DFT results

Formula, System, Theory, Average distance between the defect P atom and 2 neighboring O atoms [angstrom]
alpha-quartz SiO2, "P_Si–Va_O, C1-symmetric defect with net charge -1", PBEsol at r2SCAN's lattice, 1.677